Computed values

formula  symmetry  system  theory  remark  ΔE_sub [eV]
chalcopyrite ZnGeP2  -  Ir at the Ge position, 1 of 8 replaced  r2SCAN+D3(BJ)-ATM  doubtful  0.8
HfIrCuAl  F-43m  V substituting for Hf, 1 in 8  HSE06  -  0.7
Hf4SbAs2P  P-6m2  In at the Sb position, 1 of 4 replaced  HSE06  doubtful  1.7
Ga4SnSb2Te  I-42m  P at the Te position, 1 of 4 replaced  SG4  doubtful: it includes the strain energy of another functional's geometry  0.2
PtAu2Sn3  R-3c  In at the Sn position, 1 of 12 replaced  PET-OMAD-S (machine-learned potential)  -  0.0
BaIr2Sn2  Cmme  Ga at the Sn position (4-fold site), 1 of 12 replaced  r2SCAN  -  0.0
Sc2SbBi  Pbcm  Ge at the Bi position, 1 of 8 replaced  PBEsol  -  0.5
SnSi5Ge6  P2  P substituting for Ge (next to 3 Si and 1 Sn), 1 in 12  LDA  doubtful: it includes the strain energy of another functional's geometry  0.3
AgCu5P  P4/mmm  O at the P position, 1 of 4 replaced  PBEsol  -  0.5
Ca2Pd4SnSi3  P-4m2  As at the Sn position, 1 of 4 replaced  r2SCAN  -  -0.1
NbCo3Al2  P4/mmm  Cd at the Al position, 1 of 8 replaced  r2SCAN+rVV10  -  2.9
Mg2Si  Pnma  Ba substituting for Mg (12-fold site), 1 in 16  HSE06  -  0.9